Calculated properties

Task: estimate the rev-vdW-DF2 result for the reaction Al(CH3)F2* → Al(CH3)F* + F* on Mo(110) (remark: this method missed its lab check).
Answer: activation barrier from the adsorbed reactant 0.56 eV and energy of the transition state relative to the gas-phase reactant -1.24 eV

Q: What does RPBE//rev-vdW-DF2 give for dissociation of adsorbed C2H4 into 2 adsorbed CH2 on Ru(10-11)?
A: The activation barrier from the adsorbed reactant is 0.87 eV and the energy of the transition state relative to the gas-phase reactant is 0.10 eV.

Task: estimate the RPBE//rev-vdW-DF2 result for the reaction CCHCHCCCH2CC* → CCHCHCCCHCC* + H* on Ir(211).
Answer: activation barrier from the adsorbed reactant 1.34 eV

Q: What does rev-vdW-DF2 give for dissociation of adsorbed SiI2N(CH3)2 into SiIN(CH3)2* and I* on Si-terminated NbSi2(10-12) (remark: this method missed its lab check)?
A: The activation barrier from the adsorbed reactant is 0.24 eV.